Computed values

rhombohedral ordered MgS0.8Te0.2 [R3m] by PBE+D3(BJ) (remark: doubtful: it includes the strain energy of another functional's geometry) -> formation energy -1.32 eV/atom
hexagonal Ag6MnO4 [P63mc] by r2SCAN (remark: doubtful: it includes the strain energy of another functional's geometry) -> formation energy -0.39 eV/atom
ScIn2BN4 [P3m1] by r2SCAN -> formation energy -0.39 eV/atom
SrV2Rh2 [Fddd] by PBE -> formation energy 0.01 eV/atom
rhombohedral Na4HgSb2 [R-3m] by PET-OMat-S (machine-learned potential) -> formation energy -0.37 eV/atom
orthorhombic In3As2Sb [Imm2] by PBE+D3(BJ) -> formation energy -0.13 eV/atom
TiWS2Se2, nanosheet by MACE-MPA-0 (machine-learned potential) -> formation energy -0.88 eV/atom
tetragonal copper monoxide [P42/mmc] by r2SCAN (remark: doubtful: it includes the strain energy of another functional's geometry) -> formation energy -0.66 eV/atom; vs measured: CuO (tenorite, C2/c): formation enthalpy = -157.3 kJ/mol (298 K)